molybdenum disilicide (MoSi2) (Pnma, no. 62) was studied in DFT-r2SCAN, where its theoretical density equals 5.98 g/cc, its energy relative to the most stable decomposition products equals 8 meV atom⁻¹, its cohesion energy equals 5.45 eV per atom and its D(EF) equals 0.07 per eV per atom. In experiments on MoSi2 (C11b, I4/mmm), the density is 6.3 g/cm³.
Within strained cells' stresses (r²SCAN), BaAgSb (P63/mmc) (temperature: 900, bands: hse06, carriers: holes, doping: 19) is found to have a longitudinal elastic modulus (AMSET input) of 81 GPa.
Within r²SCAN+rVV10, BaTaO3 (Pm-3m) is found to have a calculated VBM–CBM gap of 0.0 eV.
Within HSEsol, olivine-type Ca2SiSe4 is found to have a calculated VBM–CBM gap of 3.4 eV.
Within DFT-PBEsol, Ag2 Ca1 (Imma, no. 74) is found to have a calculated VBM–CBM gap of 0.0 eV.
Hf2 O9 Ta2 (Pma2, no. 28) was studied in DFT-r2SCAN, where its mean atomic volume equals 14 A^3/atom.
Within r²SCANh, of the electrons alone, at long wavelengths, Cs1 Lu2 O6 Ta1 (C2/m, no. 12) is found to have a refractive index anisotropy (Δn) of 0.275 and a refractive index of 1.707.
Within DFT-r2SCAN, N2 Rb1 Ta1 (Fd-3m, no. 227) is found to have a mean atomic volume of 22 A^3/atom.
F1 O7 Zr4 (Imm2, no. 44) was studied in DFT-r2SCAN, where its mean atomic volume equals 13 A^3/atom.
Within an independent-particle absorption spectrum (r²SCAN, shifted to HSE06's gap), Be4 H21 Si11 (P-1, no. 2) is found to have a birefringence Δn at 589 nm of 0.529 and a RI at 589 nm of 2.08.
Within r²SCAN+rVV10, Ag1 Al1 Cu1 Mg1 Se4 (I-4, no. 82) (remark: the magnetic order is undecided) is found to have a net spin moment of 0.1 μB per atom.
Ba1 Ca1 Si1 (Pnma, no. 62) was studied in DFT-r2SCAN, where its theoretical density equals 3.44 g/cc, its energy relative to the most stable decomposition products equals -39 meV atom⁻¹ and its cohesion energy equals 3.46 eV per atom.
The (001) surface of CsNi2P2 (I4/mmm) (no spin) was studied in DFT-r2SCAN, where its surface energy equals 0.4 J/m².
F6 Mo1 Tl3 (P2_1/c, no. 14) (gap: HSE06, wavelength: 215, thickness: 500) was studied in r²SCAN+U with independent particles and HSE06's gap, at long wavelengths, where its n(0) (IPA) equals 1.87 and its long-wavelength birefringence in the independent-particle approximation equals 0.048.
W3O8 (Cmmm) was studied in r²SCAN, from the optical spectrum, where its Drude plasma frequency equals 3.89 eV.
As2 Mg2 Se1 Sn1 (I-4m2, no. 119) was studied in DFT-r2SCAN, where its mean atomic volume equals 27 A^3/atom.
Ag1 Na1 O8 Sc2 Zn4 (P-3m1, no. 164) was studied in Boltzmann equation in r²SCAN, where its ratio of coherence conductivity κc to total lattice thermal conductivity κL at room temperature (BTE with the r2SCAN functional) equals 2.12 %, its κL,max/κL,min (r2SCAN, 300 K) equals 3.2, its lowest directional κL at room temperature (r2SCAN) equals 5.00 W m-1 K-1, its mean fractional phonon linewidth ⟨Γ/ω⟩ at room temperature from r²SCAN equals 1.4 % and its BTE-calculated mean phonon thermal conductivity κph at room temperature using the r²SCAN functional equals 12.46 W m-1 K-1.
Within DFT-r2SCAN, Sc1 Se1 Te3 Y1 (P-1, no. 2) is found to have a shear modulus of elasticity of 21 GPa and a Young modulus of 54 GPa.
Within r²SCAN+rVV10, phosphorus trifluoride (PF3) (Pc, no. 7) (nonmagnetic calculation) is found to have a calculated min. direct gap of 6.26 eV.
As1 Ir2 Lu1 Sb1 V1 (P-4m2, no. 115) (temperature: 300) was studied in DFT-r2SCAN, where its lattice contribution to the c-axis thermal conductivity at room temperature from Boltzmann transport theory at the r2SCAN level equals 9.26 W m-1 K-1.
Au3 In2 Lu1 (P-3m1, no. 164) was studied in DFT-r2SCAN, where its mean atomic volume equals 20 A^3/atom.
Within DFT-r2SCAN, O16 Sc11 Zr1 (I4/mmm, no. 139) is found to have a minimum plasma energy over polarizations of 2.35 eV, a plasma frequency anisotropy ωp,mid/ωp,max along the principal axes of 1, a solar absorptivity of a planar surface of 38 %, a light transmittance τv of a layer of thickness 10 nm under daylight illumination of 90 %, a plasmonic quality factor −ε1/ε2 at 633 nm of 3.03 and a reflectance R at λ = 633 nm of 74 %.
Within DFT-HSE06, Ag1 Be2 In1 Te4 (I-42m, no. 121) is found to have an E_form of -0.4 eV per atom.
Within DFT-r2SCAN, Mg1 Ni1 Te1 (F-43m, no. 216) is found to have a shear modulus of elasticity of 51 GPa and a Young modulus of 128 GPa.
ilmenite-type ZnSiO3 (R-3) was studied in G0W0@r²SCAN (with r²SCAN's spin-orbit coupling added), where its calculated spin-orbit-corrected G0W0 minimum direct gap equals 7.09 eV and its calculated minimum direct gap minus fundamental gap from G0W0 with spin-orbit coupling equals 0.21 eV.
Within r²SCAN+U, Mn23SbO48 (Cmmm) is found to have a compression modulus of 239 GPa.
Within DFT-r2SCAN, a (10-12)-oriented surface of Ge2 O6 Sn1 (P-31m, no. 162) is found to have a surface energy of 1.4 J/m².
A (111)-oriented surface of hafnium oxide (HfO2) (Pbcn, no. 60) was studied in DFT-r2SCAN, where its surface energy equals 1.5 J/m².
Within r²SCAN+U, Cu2 O4 Pd1 (Imma, no. 74) is found to have a compression modulus of 162 GPa.
The (10-1) surface of CaO2 (C2/c) was studied in DFT-r2SCAN, where its E_vac − E_VBM equals 5.2 eV.
Re2Mn3Si (P63/mmc) was studied in r²SCAN, with independent particles, where its imaginary part of the film's refractive index at 193 nm equals 2.40, its index of refraction of the film at 193 nm equals 1.51 and its thickness for OD 3 at 193 nm equals 45 nm.
Within DFT-r2SCAN, ZnGa3ON3 (P3m1) is found to have a mean atomic volume of 12 A^3/atom.